First-principles data

Task: estimate the r²SCAN result for the interface between Ti2AlC and InAs (110).
Answer: interface energy E_int -0.189 J m-2

Q: What does r²SCAN give for Ag on GaP(110)?
A: The interface energy E_int is 0.997 J m-2.

Q: What does r²SCAN give for Os on AlSb(001)?
A: The interface energy E_int is 1.53 J m-2.

Task: estimate the r²SCAN result for AuGa2 on CdSe(10-10).
Answer: interface energy E_int 0.399 J m-2

Q: What does r²SCAN give for the interface between Mo and GaP (110)?
A: The interface energy E_int is 1.17 J m-2.

Task: estimate the r²SCAN result for the interface between Ni2Si and CdS (10-10).
Answer: interface energy E_int 1.73 J m-2

Task: estimate the r²SCAN result for the interface between Pd and InAs (110).
Answer: interface energy E_int -1.30 J m-2

Task: estimate the r²SCAN result for the interface between Mo and BeTe (001).
Answer: interface energy E_int 1.80 J m-2

Task: estimate the r²SCAN result for the interface between TiGe2 and Si (111).
Answer: interface energy E_int 0.942 J m-2

Task: estimate the r²SCAN result for the interface between Pt2Si and Si (111).
Answer: interface energy E_int 0.501 J m-2

Q: What does r²SCAN give for the interface between NiAs and InP (110)?
A: The interface energy E_int is 0.677 J m-2.

Q: What does r²SCAN give for the interface between Na and ZnS (110)?
A: The interface energy E_int is -1.71 J m-2.

Q: What does r²SCAN give for WC on InGaAs2(110)?
A: The interface energy E_int is 2.43 J m-2.

Task: estimate the r²SCAN result for the interface between Y and CdTe (110).
Answer: interface energy E_int -2.07 J m-2

Task: estimate the r²SCAN result for the interface between HfSi2 and Ge (111).
Answer: interface energy E_int 0.731 J m-2

Task: estimate the r²SCAN result for the interface between Au and AlP (110).
Answer: interface energy E_int 0.665 J m-2

Q: What does r²SCAN give for Ti5Si3 on Si(110)?
A: The interface energy E_int is 0.701 J m-2.

Task: estimate the r²SCAN result for the interface between Sn and Si (111).
Answer: interface energy E_int 0.486 J m-2

Task: estimate the r²SCAN result for the interface between Sb and CdSe (0001).
Answer: interface energy E_int 0.378 J m-2

Q: What does r²SCAN give for Eu on InAs(001)?
A: The interface energy E_int is -3.58 J m-2.

Task: estimate the r²SCAN result for the interface between Pb and InAs (100).
Answer: interface energy E_int 0.465 J m-2

Q: What does r²SCAN give for the interface between WSi2 and SiGe (110)?
A: The interface energy E_int is 1.81 J m-2.

Task: estimate the r²SCAN result for the interface between La and Si (100).
Answer: interface energy E_int -1.81 J m-2

Q: What does r²SCAN give for the interface between TaSi2 and InGaAs2 (001)?
A: The interface energy E_int is 1.44 J m-2.